Calculated properties

Y$_4$Fe$_2$O$_9$ (P2$_1$/c) / r2SCANh (remark: the magnetic order is undecided) / highest magnetic moment on any atom: 3.70 Bohr magnetons / net magnetization: 0.00 T / magnetic energy difference ΔE = E$_{other}$ − E$_{FM}$ (lowest-energy other order): -78 meV per magnetic atom
Ni$_2$FeO$_4$ (Fd$\bar{3}$m) / r²SCAN / highest magnetic moment on any atom: 3.55 Bohr magnetons / net magnetization: 0.34 T / unsigned degree of spin polarisation at E$_F$: 100 %
KAg$_3$GaTa$_3$O$_{12}$ (P2$_1$/m) / PBEsol (remark: the magnetic order is undecided) / highest magnetic moment on any atom: 0.35 Bohr magnetons / net magnetization: 0.10 T / unsigned degree of spin polarisation at E$_F$: 88 % / magnetic energy difference ΔE = E$_{other}$ − E$_{FM}$ (lowest-energy other order): 0.0 meV per magnetic atom
Cu$_2$In$_2$O$_5$ (Pna2$_1$) / r2SCAN+U+rVV10 / highest magnetic moment on any atom: 0.68 Bohr magnetons / net magnetization: 0.00 T / magnetic energy difference ΔE = E$_{other}$ − E$_{FM}$ (lowest-energy other order): -1 meV per magnetic atom
Pb$_3$Ru$_4$O$_{13}$ (Pmma) / r²SCAN / highest magnetic moment on any atom: 1.08 Bohr magnetons / net magnetization: 0.00 T
NiRuPt$_4$ (P3m1) / r²SCAN (remark: the magnetic order is undecided) / highest magnetic moment on any atom: 1.11 Bohr magnetons / net magnetization: 0.00 T / unsigned degree of spin polarisation at E$_F$: 0.00 % / magnetic energy difference ΔE = E$_{other}$ − E$_{FM}$ (lowest-energy other order): -4 meV per magnetic atom
Ca$_2$Y$_3$Ge$_3$ (P6$_3$/mcm) / r²SCAN (remark: the magnetic order is undecided) / highest magnetic moment on any atom: 0.08 Bohr magnetons / net magnetization: 0.05 T / unsigned degree of spin polarisation at E$_F$: 38 %
LiCr$_4$N$_5$ (C2/m) / r²SCAN / highest magnetic moment on any atom: 2.24 Bohr magnetons / net magnetization: 0.00 T / unsigned degree of spin polarisation at E$_F$: 0.00 % / magnetic energy difference ΔE = E$_{other}$ − E$_{FM}$ (lowest-energy other order): -89 meV per magnetic atom
Bi5Ge2O12 (C2/m) / r²SCAN (remark: the magnetic order is undecided) / highest magnetic moment on any atom: 0.14 Bohr magnetons / net magnetization: 0.04 T / unsigned degree of spin polarisation at E$_F$: 3 % / magnetic energy difference ΔE = E$_{other}$ − E$_{FM}$ (lowest-energy other order): 1 meV per magnetic atom
Au$_8$WTcSb$_6$F$_{48}$ (P$\bar{1}$) / r2SCAN+rVV10 (remark: the magnetic order is undecided) / highest magnetic moment on any atom: 1.69 Bohr magnetons / net magnetization: 0.04 T / magnetic energy difference ΔE = E$_{other}$ − E$_{FM}$ (lowest-energy other order): 0.0 meV per magnetic atom
TiGe4Te5 (Cm) / r2SCAN+D4 / highest magnetic moment on any atom: 1.48 Bohr magnetons / net magnetization: 0.00 T
NiCoO$_2$ (C2/m) / r²SCAN / highest magnetic moment on any atom: 0.79 Bohr magnetons / net magnetization: 0.00 T